Computed values

Compound	Symmetry	Theory	Average Bader volume per La atom [Å3]	Average Bader volume per Co atom [Å3]	Average Bader volume per B atom [Å3]	Average Bader volume per O atom [Å3]
LaCoB3O7	Cmme, No. 67	r2SCAN+U	17.9	9.1	1.2	11.5